Simulation summary

Within DFT (PBEsol), ordered Cd₀.₅Hg₀.₂₅Mg₀.₂₅Se (space group No. 25) (remark: without LO-TO splitting) is found to have a highest Γ-point phonon frequency of 280 cm⁻¹.

Within PET-OMAD-S (machine-learned potential), Y2ZnAl (space group P4/mmm) is found to have a B0 of 60 GPa.

Ta₂Ti₂CN (space group No. 164) was studied in DFT (PBEsol) (remark: without LO-TO splitting), where its highest Γ-point phonon frequency equals 683 cm⁻¹.

BaCaTiSnO6 (space group F-43m) was studied in DFT (PBEsol), where its ΔEf equals -2.71 eV/atom.

Within LC-ωPBE, In4P3Sb (space group Amm2) is found to have a theoretical energy gap of 4.94 eV.

Within DFT (r2SCAN), MoCo₃Si₄ (space group No. 146) is found to have a minimum optical phonon frequency ω_min at the Γ point (imaginary modes negative) of 147.6 cm⁻¹.

TaVIr₂O₈ (space group No. 71) ((001) biaxial strain, ε = -1%) was studied in DFT (PBEsol), where its minimum optical phonon frequency ω_min at the Γ point (imaginary modes negative) equals 46.80 cm⁻¹.

Within HLE17, LuNbS₄ (space group No. 15) is found to have a theoretical minimum direct band gap of 0.783 eV.

Within DFT-LDA, WMoPtAl (space group No. 216) (in the unit cell of WMoNiAl) is found to have a density of states within about 0.2 eV of the Fermi energy of 0.718 states/eV per atom and an average Fermi velocity of 3.410 10⁵ m/s.

FrNaSe (space group P4/nmm) was studied in DFT (PBEsol), where its theoretical energy gap equals 1.66 eV.

Within DFT-LDA, In4SbPBi2 (space group I-4) is found to have a GH of 21.42 GPa, a Young's modulus (Voigt–Reuss–Hill average) of 55.86 GPa, a highest Γ-point phonon frequency of the simulation cell of 299.4 cm⁻¹, a mixing enthalpy with respect to I-42d In₂SbBi and I-42d In₂PBi of 6.877 meV/atom, a ν (Hill average) of 0.304 and an aggregate compressional wave velocity VP of 3.402 km s⁻¹.

Within r2SCAN+D3(BJ)-ATM, ZrIn3 (space group I4/mmm) (+2.4% biaxial strain in the (001) plane) is found to have a density of states within about 0.2 eV of the Fermi energy of 0.388 states/eV per atom, an average Fermi velocity of 6.030 10⁵ m/s, an elastic strain energy of 14.87 meV/atom and an average in-plane stress (σxx + σyy)/2 (tensile > 0) of 4.143 GPa.